Computed values

Crystal  Symmetry  System  Theory  Remark  Result
PdNi₅  C2/m, #12  -  MACE-MPA-0 (machine-learned potential)  -  cell volume per atom 12 Å^3/atom
HfV3  Cmmm  -  PET-OMAD-S (machine-learned potential)  -  cell volume per atom 15 Å^3/atom
ZrSnS₄  C2/m, #12  2D slab, 1L  LAK  doubtful: it includes the strain energy of another functional's geometry  heat of formation -1.1 eV atom⁻¹
awaruite (Ni₃Fe)  -  (111) slab, 6.1 Å slab  PBE  -  surface energy σ 2.0 J m-2
SnPt2S2Te3Se  -  sheet  LDA  -  theoretical energy gap 1.2 eV
Ga2PAs  P3m1  (11-20) surface, 7.8 Å film  PBEsol  -  VBM depth below vacuum 5.4 eV
TaGe₂  P3₂12, #153  -  PBE  -  average DOS within approximately ±0.4 eV of the Fermi level 0.332 states/eV per atom
Cd₂ZnO₃  C2/m, #12  -  MACE-MPA-0 (machine-learned potential)  -  B0 135 GPa
chalcopyrite ZnGeP2  I-42d  (110) surface, 3.9 Å film  LDA  doubtful: it includes the strain energy of another functional's geometry  surface energy σ 0.8 J m-2
InLiO  P4/mmm, #123  N dopant on an O site, sublattice concentration 1/8  PBE  -  average DOS within approximately ±0.4 eV of the Fermi level 0.226 states/eV per atom
TaSe₂  -  Cl dopant on a Se site in a sheet, x_Cl = 4.17%  PBEsol  -  average DOS within approximately ±0.4 eV of the Fermi level 0.573 states/eV per atom
GeSiO₄  C222₁, #20  -  vdW-DF-cx  doubtful: it includes the strain energy of another functional's geometry  heat of formation -2.2 eV atom⁻¹
NbSe₂  P6₃/mmc, #194  2D slab, thickness of 2 layers  PBE+D3(BJ)  -  energy of cleavage 0.6 J m-2
NbCrC  P4/nmm, #129  -  r²SCAN  -  average DOS within approximately ±0.2 eV of the Fermi level 0.523 states/eV per atom
Sr₂SnS₄  Ama2, #40  neutral Sr-site vacancy (7-fold site), 28-site supercell, all Δμ = 0 relative to the elemental phases  SevenNet-l3i5+D3(BJ) (machine-learned potential)  -  E_form 6.1 eV
PtNi₂CuAl₆ (112̄0)  P3m1, #156  4.1 Å slab  PBEsol  -  workfunction 4.7 eV